Calculated properties

* aluminum, neutral interstitial C atom, supercell of 27 atoms: PBEsol maximum displacement of a host atom from its unrelaxed position 0.052 Å
* ordered Ga0.2Al0.8Sb [No. 8], neutral interstitial Sb, supercell of 30 atoms: PBE maximum displacement of a host atom from its unrelaxed position 2.273 Å
* chalcopyrite magnesium silicon nitride, neutral N vacancy, supercell of 32 atoms: PBEsol maximum displacement of a host atom from its unrelaxed position 0.135 Å
* Al4GaYN6 [No. 8], neutral interstitial N, supercell of 36 atoms: PBEsol maximum displacement of a host atom from its unrelaxed position 0.631 Å
* CaSr3HF7 [No. 38], neutral interstitial Ca, supercell of 24 atoms: PBEsol maximum displacement of a host atom from its unrelaxed position 0.310 Å
* skutterudite Ru4LaP12, neutral interstitial Xe atom, supercell of 34 atoms: r2SCAN maximum displacement of a host atom from its unrelaxed position 1.346 Å
* Ge3C [No. 186], neutral interstitial Cu atom, supercell of 32 atoms: PBEsol maximum displacement of a host atom from its unrelaxed position 0.483 Å
* BaAg2Se2 [I4/mmm], neutral Ag interstitial, 25-atom cell: PBE maximum displacement of a host atom from its unrelaxed position 2.279 Å
* ordered Sn0.1Si0.4Ge0.5 [No. 8], neutral interstitial Ge, supercell of 30 atoms: LDA maximum displacement of a host atom from its unrelaxed position 1.431 Å
* Sn2Si5Ge7 [No. 44], neutral interstitial H atom, supercell of 28 atoms: r2SCAN maximum displacement of a host atom from its unrelaxed position 0.560 Å
* Co3Ti3Ge2Si [No. 143], neutral interstitial C atom, supercell of 27 atoms: PBEsol maximum displacement of a host atom from its unrelaxed position 0.412 Å
* ordered Hf0.5Zr0.5O2 [No. 115], neutral O vacancy (next to 2 Zr), -1% biaxial strain in the (001) plane, 24-atom supercell: PBEsol maximum displacement of a host atom from its unrelaxed position 0.084 Å
* GeC3 [No. 115], neutral interstitial F atom, supercell of 32 atoms: PBE maximum displacement of a host atom from its unrelaxed position 1.757 Å
* TiHfSSe3 [No. 156], neutral interstitial Ti, supercell of 24 atoms: PBE+D3(BJ) maximum displacement of a host atom from its unrelaxed position 0.105 Å
* Al6Fe [No. 63], neutral interstitial B atom, supercell of 28 atoms: PBEsol maximum displacement of a host atom from its unrelaxed position 0.265 Å
* MoZr3C4 [No. 166], neutral interstitial O atom, supercell of 32 atoms: r2SCAN maximum displacement of a host atom from its unrelaxed position 0.243 Å
* PtSn3Se8 [No. 164], neutral interstitial Sn, supercell of 36 atoms: r²SCAN+rVV10 maximum displacement of a host atom from its unrelaxed position 0.374 Å
* ZrHfSi2O8 [No. 119], neutral O vacancy (site 2 of 2), supercell of 36 atoms: LDA maximum displacement of a host atom from its unrelaxed position 0.227 Å
* ordered PtS0.4Se1.6 [No. 164], neutral interstitial Se, supercell of 45 atoms: PBE+D3(BJ) maximum displacement of a host atom from its unrelaxed position 0.692 Å
* B2 MgAu [No. 221], neutral interstitial N atom, supercell of 32 atoms: PBE maximum displacement of a host atom from its unrelaxed position 0.564 Å
* Na2Te [Fm-3m], neutral Na interstitial, 24-atom cell: PBEsol maximum displacement of a host atom from its unrelaxed position 0.131 Å
* InScSiGeO7 [No. 1], neutral interstitial H atom, supercell of 33 atoms: PBEsol maximum displacement of a host atom from its unrelaxed position 0.746 Å
* strontium disilicide [No. 212], neutral interstitial Si, supercell of 24 atoms: PBEsol maximum displacement of a host atom from its unrelaxed position 1.218 Å
* Sc3AlN4 [P-43m], neutral Ar interstitial, 32-atom cell: r2SCAN maximum displacement of a host atom from its unrelaxed position 1.917 Å